First-principles data

Crystal & Symmetry & System & Method & Remark & Result \\
\hline
CaNbRu$_{3}$Ta & I4/mmm, No. 139 & - & PET-OMat-S (machine-learned potential) & - & formation enthalpy -0.22 eV per atom \\
pyrite-type MnTe$_{2}$ & - & - & PBEsol+DMFT & - & maximum dynamically screened moment of a d shell in the paramagnetic state 4.217 μ_B; maximum short-time (τ = 0) d-shell moment 4.275 μ_B \\
ordered In$_{0.6}$Al$_{0.4}$As$_{0.4}$Sb$_{0.6}$ & Cm, No. 8 & (001) plane strained biaxially by +2%, remaining dimensions unchanged & GGA-PBEsol & - & E(ε) − E(0) 8.407 meV/atom; mean in-plane normal stress in the tension-positive convention 2.183 GPa \\
ClF$_{6}$Na & R-3, No. 148 & - & HSE & doubtful: two programs disagree under PBEsol & refractive index n (λ = 193 nm) 1.411; optical constant k at λ = 193 nm 0.000 \\
CdCs$_{2}$O$_{4}$Pb & P2/m, No. 10 & - & r²SCAN & - & atomic volume 18.2 Å³ per atom \\
Ba$_{3}$Br$_{2}$Ge & Immm, No. 71 & - & GGA-PBEsol & - & atomic volume 37.1 Å³ per atom \\
double perovskite AlO$_{6}$SbSr$_{2}$ & - & - & GGA-PBEsol & - & total (electronic + ionic) dielectric constant 19.3 \\
Cs2MoF5 & P4/mmm & - & CAM-B3LYP & - & calculated bandgap energy 7.03 eV \\